First-principles data

We ran rev-vdW-DF2 on cyclo-CH2CH2CH2CH2CH2CH adsorbed on Ru(10-15) and found that its minimum adsorbate–surface C–Ru distance is 2.14 Å, its minimum adsorbate–surface H–Ru distance is 1.86 Å, its r_max(C–H), adsorbate-internal bonds is 1.21 Å and its length of the longest C-C bond within the adsorbed species is 1.54 Å.